DFT results

cubic AuZnGa in F-43m; DFT (r2SCAN); width of the clear window above the lowest plasmon: 0.00 eV; width of the hyperbolic range of photon energy: 0.00 eV; chroma C*: 19; lightness L*: 89; redness a*: 0.00; yellowness b*: 19
monoclinic BiGaCl4 in Cm; optB86b-vdW; density: 4.05 g/cm³; energy above competing phases: 47 meV/atom